First-principles data

Within PET-OMat-S (machine-learned potential), InN4Sc2Y [P2/m] is found to have a G_VRH of 110.0 GPa and a modulus of elasticity (Hill average) of 272.2 GPa.

Within PET-OMat-S (machine-learned potential), InN2Y [C2/m] (C2/m site ordering) is found to have a G_VRH of 89.30 GPa, a modulus of elasticity (Hill average) of 222.7 GPa, a highest phonon frequency at q = 0 for the cell used in the calculation of 578.2 cm-1, an energy per atom referenced to the Cm atomic arrangement of 14.81 meV/atom, a Poisson's ratio νH in the Hill approximation of 0.247 and a longitudinal sound speed in the polycrystalline material of 6.212 km/s.

Mg5ZnS6 [P4/mmm] was studied in PBEsol, where its G_VRH equals 54.61 GPa, its modulus of elasticity (Hill average) equals 133.9 GPa, its elastic modulus C11 equals 154.6 GPa, its elastic modulus C12 equals 44.49 GPa and its elastic modulus C13 equals 45.40 GPa.

Within MACE-MPA-0 (machine-learned potential), In2MgO6Sn [P-6m2] is found to have a G_VRH of 29.51 GPa, a modulus of elasticity (Hill average) of 82.67 GPa, an elastic modulus C11 of 195.2 GPa, an elastic modulus C12 of 171.9 GPa, an elastic modulus C13 of 95.20 GPa and an elastic modulus C33 of 166.5 GPa.